Simulation summary

formula & space group & system & method & electron affinity [eV] & experiment \\
\hline
wurtzite GaP & P63mc & (11-20) surface, 5.8 Å film & DFT (PBEsol) & 4.60 & GaP (zincblende, F-43m): electron affinity = 3.8 eV (298 K) \\